Simulation summary

Crystal	Space group	System	Method	Remark	Result
IGZO (InGaZnO4)	P2/m, no. 10	Ag_Ga center, Ga and Zn ordered in rows, charge +1, spin 1/2, about Cs symmetry, nucleus: O with 2 Ga at 1.89 to 1.91 Å and 1 Zn at 2.02 Å, 2.62 Å from the atom with the most spin, mean of 2 alike	DFT-HSE06	-	principal ¹⁷O hyperfine value (smallest in size) 2.18 MHz; principal ¹⁷O hyperfine value (middle in size) 2.45 MHz; principal ¹⁷O hyperfine value (largest in size) -14.7 MHz; core-polarization part of the isotropic ¹⁷O hyperfine coupling 4.46 MHz
SiFI2(ads) on Mo3Si(110) with Si termination	-	-	rev-vdW-DF2	-	shortest bond from adsorbate Si to surface Mo 2.46 Å; shortest bond from adsorbate Si to surface Si 2.92 Å; shortest bond from adsorbate I to surface Mo 2.97 Å; F-Si bond length within the adsorbate 1.62 Å; longest Si-I bond length within the adsorbate 2.68 Å
isolated neutral B–C diatomic system	-	lowest electronic state found, relative to the separated-atom limit	scalar-relativistic LDA	not checked against measurements	interaction energy (0.25 Å apart) 501.6 eV; interaction energy (0.3 Å apart) 333.0 eV; interaction energy (0.35 Å apart) 230.2 eV; interaction energy (0.4 Å apart) 165.1 eV; interaction energy (0.45 Å apart) 122.4 eV; interaction energy (0.5 Å apart) 93.28 eV
unmodified α-MoO3(010) surface	-	ligand transfer O* + MoF6 → O-MoF5* + F*, which hands F to a top Mo atom (originally bonded to 6 O), 1.29 nm² supercell	transition-state theory on rev-vdW-DF2//r2SCAN+rVV10	not checked against measurements; a higher saddle may lie on the way; a lower path may exist; the slab may be too thin	log10 of the rate of crossing the barrier in s⁻¹ (from the gas at 1 Torr, per free site, 150 °C) -10.3; log10 of the rate of crossing the barrier in s⁻¹ (from the gas at 1 Torr, per free site, 250 °C) -8.2; log10 of the rate of crossing the barrier in s⁻¹ (from the gas at 1 Torr, per free site, 350 °C) -6.7; log10 of the rate constant of crossing the barrier in s⁻¹ (from the adsorbed state, 150 °C) -1.4; log10 of the rate constant of crossing the barrier in s⁻¹ (from the adsorbed state, 250 °C) 1.0; log10 of the rate constant of crossing the barrier in s⁻¹ (from the adsorbed state, 350 °C) 2.7